Computed values

| compound | symmetry | functional | net magnetic moment μ [μB per atom] |
|---|---|---|---|
| BeZnB₄C₄ | Pm, #6 | r2SCAN | 0.00 |